trigonal Co1 Ni3 Pd4 (space group P3m1, No. 156)
functional: HISS
magnetic moment: 0.77 μB per atom

trigonal Ga2 Mn1 Rh3 (11-20) (space group P-3m1, No. 164), slab thickness = 4.2 Å
functional: DFT-HSE06
magnetic moment: 0.85 μB per atom

hexagonal Gd2O2S (10-11), slab thickness = 11.8 Å
functional: DFT-HSE06
magnetic moment: 2.80 μB per atom

Fe1 Ge1 Rh2, (100)-oriented film, slab thickness of about 8 Å, surface indexed in the ordered cell
functional: HSE12
magnetic moment: 1.12 μB per atom

monoclinic Br1 Cl3 Cu2 (space group Pm, No. 6)
functional: r2SCAN+D3(BJ)
remark: doubtful
magnetic moment: 0.33 μB per atom

Au3 Pd4, (001)-oriented film, thickness ≈ 10 Å, indexed as {110} in the underlying cubic cell, Ni substituted for the outermost Pd
functional: DFT-PBEsol
magnetic moment: 0.24 μB per atom

rhombohedral Co1 Ni4 Pd2 (space group R3m, No. 160)
functional: DFT-r2SCAN
magnetic moment: 0.84 μB per atom

cubic Co1 Ga1 Ru1 Ta1 (110) (space group F-43m, No. 216), slab thickness = 6.4 Å
functional: DFT-HSE06
magnetic moment: 0.25 μB per atom

Mn2Al3Ga3 (space group C222)
functional: DFT-PBEsol
magnetic moment: 0.46 μB per atom

tetragonal Fe2 Mn1 Ni1 (space group I4/mmm, No. 139)
functional: HISS
magnetic moment: 2.53 μB per atom

monoclinic Fe1 Sb1 Te1 (001) (space group P2_1/c, No. 14), slab thickness = 17.6 Å
functional: DFT-PBEsol
magnetic moment: 0.06 μB per atom

tetragonal Fe4 Ge2 Zr1 (space group P4_2/mnm, No. 136)
functional: DFT-r2SCAN
magnetic moment: 1.40 μB per atom